r2SCAN meta-GGA gives MoNiAu2 intermetallic in P4mm a shortest Mo–Ni distance of 2.56 Å, a shortest Ni–Au distance of 2.71 Å and a NN Au–Au separation of 2.77 Å.

r2SCAN meta-GGA gives Ba3In4Sn4 intermetallic in Immm a NN Sn–Sn separation of 2.93 Å, a shortest In–Sn distance of 3.02 Å, a shortest Ba–Sn distance of 3.59 Å and a shortest Ba–In distance of 3.70 Å.

r2SCAN+rVV10 gives La6MgTe8 in Fm-3m a shortest Mg–Te distance of 3.07 Å and a shortest La–Te distance of 3.21 Å.

r2SCAN+rVV10 predicts that the strontium gallium phosphide Sr3GaP3 in Pnma has a shortest Ga–P distance of 2.41 Å and a shortest Sr–P distance of 2.96 Å.

r2SCAN meta-GGA predicts that Sr8GaRh3O16 in I-42m has a shortest Rh–O distance of 1.93 Å, a shortest Ga–O distance of 1.95 Å and a shortest Sr–O distance of 2.45 Å.

r2SCAN meta-GGA predicts that Ca2ScNbO6 in C2/m has a shortest Nb–O distance of 1.99 Å, a shortest Sc–O distance of 2.08 Å and a shortest Ca–O distance of 2.32 Å.

r2SCAN+U gives Co3Fe(PO4)4 in Pm a shortest P–O distance of 1.51 Å, a shortest Co–O distance of 1.84 Å and a shortest Fe–O distance of 1.91 Å.

r2SCAN+rVV10 gives C6H9N3OS in P2_1/c a shortest C–S distance of 1.71 Å.

r2SCAN meta-GGA predicts that KLiAgPS4 in I-4 has a shortest P–S distance of 2.05 Å, a shortest Li–S distance of 2.50 Å, a shortest Ag–S distance of 2.61 Å and a shortest K–S distance of 3.17 Å.

r2SCAN+rVV10 predicts that plutonium(IV) iodide in P-1 has a shortest Pu–I distance of 2.91 Å.

r2SCAN meta-GGA predicts that indium zinc sulfide in I-42m has a shortest Zn–S distance of 2.34 Å and a shortest In–S distance of 2.48 Å.

r2SCAN+rVV10 predicts that the cesium lead niobium chloride Cs2PbNb6Cl18 in R-3 has a shortest Nb–Cl distance of 2.46 Å, a shortest Pb–Cl distance of 2.88 Å and a shortest Cs–Cl distance of 3.45 Å.